compound  functional  remark  result
(In<sub>2</sub>O<sub>3</sub>)<sub>0.258</sub>(SiO<sub>2</sub>)<sub>0.302</sub>(SnO<sub>2</sub>)<sub>0.289</sub>(MgO)<sub>0.151</sub> glass  r2SCAN+rVV10  a learned potential made the glass  site-averaged In Born charge 3.23 e; site-averaged Mg Born charge 2.16 e; site-averaged O Born charge -1.95 e; site-averaged Si Born charge 3.25 e; site-averaged Sn Born charge 3.95 e
amorphous Si51B27Na22 oxide  r2SCAN+rVV10  a learned potential made the glass  site-averaged B Born charge 2.18 e; site-averaged Na Born charge 1.08 e; site-averaged O Born charge -1.59 e; site-averaged Si Born charge 3.16 e